First-principles data

We ran hybrid DFT (HSE06) on monoclinic AuAsF6 (space group No. 15) and found that its theoretical VBM–CBM gap is 3.40 eV.